formula	symmetry	case	functional	remark	result	experimental value
quartz (SiO2)	No. 154	-	PW91	doubtful: it includes the strain energy of another functional's geometry	E_f -2.9 eV atom⁻¹	formation enthalpy = -910.7 kJ/mol (alpha quartz, single crystal, 298.15 K)
ZrIr3	-	(111) film, about 9 Å thick, with Cd for the outermost Ir	GGA-PBE	-	E_vac − E_F 4.2 eV	-